Computed values

Within r2SCAN, a neutral Ge interstitial in Si2GeN4 in P1 (28-atom cell) is found to have a maximum host-atom displacement of 0.280 Å.

Within PBE, a neutral H interstitial in Li4NI in R-3m (24-atom cell) is found to have a maximum host-atom displacement of 0.892 Å.

Within PBEsol, V_O (q = 0) (site 2 of 6) in β′-MoO3 (32-site supercell) is found to have a maximum host-atom displacement of 0.478 Å.

Within LDA, V_F (q = 0) (next to 1 Co, 1 Fe and 2 Na) in Na2FeCoF6 in No. 12 (30-site supercell) is found to have a maximum host-atom displacement of 0.142 Å.

Within PBEsol, O_i (q = 0) in TiN in No. 71 (biaxially strained by +1% in the (110) plane, cell of 32 atoms) is found to have a maximum host-atom displacement of 0.296 Å.

Within PBE, a neutral N interstitial in Pt in Fm-3m (27-atom cell) is found to have a maximum host-atom displacement of 0.185 Å.

Within r2SCAN, S_i (q = 0) in wurtzite CdS (36-site supercell) is found to have a maximum host-atom displacement of 1.147 Å.

Li_i (q = 0) in wurtzite InN in No. 186 (36-site supercell) was studied in PBE, where its maximum host-atom displacement equals 0.133 Å.

A neutral N interstitial in CuO in P42/mmc (32-atom cell) was studied in PBEsol, where its maximum host-atom displacement equals 1.018 Å.

Within PBEsol, a neutral Pt interstitial in PtTe2 in P-3m1 (27-atom cell) is found to have a maximum host-atom displacement of 0.185 Å.

Within PBE, V_O (q = 0) (next to 1 Si) in ordered ZrGe0.5Si0.5O4 in No. 82 (24-site supercell) is found to have a maximum host-atom displacement of 0.210 Å.

A neutral O vacancy (4-fold site) in HfZr2TiO8 in I-42m (24-atom cell) was studied in PBEsol, where its maximum host-atom displacement equals 0.184 Å.

N_i (q = 0) in 2H-AlN (48-site supercell) was studied in r2SCAN, where its maximum host-atom displacement equals 0.607 Å.

Within r2SCAN, H_i (q = 0) in AlB2-type TaB2 in No. 191 (24-site supercell) is found to have a maximum host-atom displacement of 0.083 Å.

Cu_Na (q = 0) (10-fold site) in Na3Cu5O4 in No. 8 (24-site supercell) was studied in PBEsol, where its maximum host-atom displacement equals 0.395 Å.

Cu_i (q = 0) in CaSbAsO6 in No. 149 (27-site supercell) was studied in PBEsol, where its maximum host-atom displacement equals 0.180 Å.